With r2SCAN+rVV10, we obtain for Ti3CSb [Cmcm] a net magnetization of 0.00 μB/atom.
Calculations on Ba3IrO5 [P4212] with r2SCAN yield a net magnetization of 0.00 μB/atom.
Calculations on the (0001) surface of Ca$_{3}$(BO$_{3}$)$_{2}$ [R$\bar{3}$c] with r2SCAN yield a VBM depth below vacuum of 5.46 eV.
With r2SCAN, we obtain for the titanium tantalum nitride Ti$_{2}$TaN$_{2}$ [Cmc2$_{1}$] an atomic volume of 11.5 Å3/atom.
With r2SCAN+U, we obtain for the manganese molybdenum oxide Mn$_{3}$MoO$_{6}$ [R3] a mass per unit volume of 5.21 g/cm^3 and a ΔE vs. competing phases of 48 meV atom⁻¹.
Calculations on the Zr-Co-Rh compound ZrCo$_{3}$Rh$_{4}$ [P4/mmm] with r2SCAN yield a modulus of rigidity (G) of 87 GPa and a Young's modulus of elasticity of 228 GPa.
Calculations on the manganese vanadium sulfide Mn$_{2}$VS$_{4}$ [P$\bar{1}$] with r2SCAN+rVV10 yield a mass per unit volume of 4.00 g/cm^3, a ΔE vs. competing phases of 29 meV atom⁻¹, a cohesive energy of 4.52 eV atom⁻¹ and a density of states at the Fermi energy of 0.20 per eV per atom.
With r2SCAN, we obtain for the lanthanum chromium molybdenum nitride LaCrMoN$_{4}$ [Pnma] a theoretical E$_{g}$ of 1.31 eV.
Calculations on Ru3Ge [P21/m] with r2SCAN yield an atomic volume of 13.6 Å3/atom.
With r2SCAN, we obtain for the calcium molybdenum oxide Ca$_{3}$MoO$_{5}$ [C2/c] a net magnetization of 0.00 μB/atom.
Calculations on the chromium iridium sulfide Cr$_{3}$IrS$_{6}$ [R$\bar{3}$] with r2SCAN yield an E(lowest collinear) − E(spin spiral) of 0.0 meV per magnetic atom, a magnitude of the spin-spiral wave vector q of 0 ° per nm, a canting angle from collinear alignment of the spin spiral's closest spins that rotate relative to each other of 0.00 deg and a fraction of the spin-twist energy cost canceled by competing exchange interactions of 0.00 %.
Calculations on GaAlSbSe [P$\bar{3}$m1] with r2SCAN+rVV10 yield a modulus of rigidity (G) of 21 GPa and a Young's modulus of elasticity of 54 GPa.